DFT results

We ran the study of doping limits (r2SCAN, against HSE06's band edges) on Cu2AlBSe4 (space group I-4) and found that its n-type doping limit below the conduction-band bottom is 1.796 eV and its p-type doping limit above the valence-band top is -0.42 eV.
When CdAgBr3 (space group P21) is calculated with hybrid DFT (HSE06), the calculated least direct gap is 3.10 eV.
We ran r2SCAN+rVV10 on Cs4TlBr6 (space group P4/mnc) and found that its electrons' distance to the next band at their edge is 0.16 eV, its holes' least distance to the next band, among the states near their edge is 0.00 eV, its hole mass in the lightest direction is 0.53 mₑ, its hole mass in the heaviest direction is 6.80 mₑ, its distance from the holes' edge to the other spin's is 0.00 eV and its holes' distance to the next band at their edge is 0.15 eV.
We ran DFT (r2SCAN) on Fe4TmSi2 (space group Pnnm) and found that its volume is 13.9 Å³ per atom.
We ran optB86b-vdW on HgLiAsO4 (space group Pnma) and found that its volume is 13.2 Å³ per atom.
We ran r2SCAN+rVV10 on α-BaZn2As2 (space group Pnma) and found that its bulk modulus is 62 GPa.
We ran DFT (r2SCAN) on L21 AlCrCo2(110) and found that its adsorption energy of whole NH3 in r2SCAN is -1.17 eV.
When SnSc2O2(101) (space group I4/mmm) is calculated with DFT (r2SCAN), the surface energy is 0.77 J/m².
We ran DFT (r2SCAN) on MnFe7 (space group I4/mmm) and found that its volume is 12.1 Å³ per atom.
We ran DFT (r2SCAN) on K2Au3Pb (space group Pmma) and found that its volume is 28.8 Å³ per atom.
We ran DFT (r2SCAN) on AlGa2InO6 (space group Cm) and found that its formation energy is -2.28 eV per atom.
We ran r2SCAN+rVV10 on BeCdS2(110) (space group Pna21) and found that its surface energy is 0.63 J/m².
We ran DFT (r2SCAN) on CrB-type YSi(010) (space group Cmcm) and found that its adsorption energy of whole NH3 in r2SCAN is -0.89 eV.
Experiment gives ReKO4 (I41/a) a formation enthalpy of -264.02 kcal/mol (298 K). We ran r2SCAN+rVV10 on scheelite-type ReKO4 and found that its formation energy is -2.06 eV per atom.
We ran DFT (r2SCAN) on Pt3RuS4O16 (space group P-1) and found that its volume is 14.5 Å³ per atom.
We ran the study of a defect (r2SCAN+rVV10, against HSE06's band edges) on Tl on Zn's site in Zn5Te4Se (space group P3m1) and found that its defect's formation energy in mid-gap, under the growth that favours it is 0.70 eV.
We ran r2SCAN+rVV10 on La3B2N4 (space group Immm) and found that its bulk modulus is 148 GPa.
When Fe8TaHf3 (space group P3m1) is calculated with DFT (r2SCAN), the magnetic moment is 1.27 μB per atom.
We ran PET-MAD, by classical dynamics at 300 K on In2Ti2N (space group R-3m) (temperature: 1600) and found that its linear thermal expansion at 300 K in dynamics under a universal potential is 10.6 10⁻⁶/K.
When Sc4BiTe3 (space group P63/mmc) is calculated with DFT (r2SCAN), the formation energy is -1.22 eV per atom.
When MoYO3 (space group Pnma) is calculated with r2SCANh, the calculated least direct gap is 2.53 eV, the calculated band gap with spin-orbit coupling is 2.53 eV and the density is 6.38 g/cm³.
When ordered ZnSe0.75S0.25 (space group R3m) is calculated with derived from HSE06, and from the study of doping limits (r2SCAN+rVV10, against HSE06's band edges), the span between the two doping limits is 3.05 eV.
When ordered CdTe0.75Se0.25 (space group Pmm2) is calculated with an optimally tuned hybrid (PBE-based), the tuned share of exact exchange at short range is 33.6 % and the spread of the Wannier function that it's tuned on is 3.58 Å².
When TiZnF6 (space group R-3) is calculated with r2SCAN0, the calculated least direct gap is 7.86 eV, the density is 3.61 g/cm³ and the energy above competing phases is -57 meV/atom.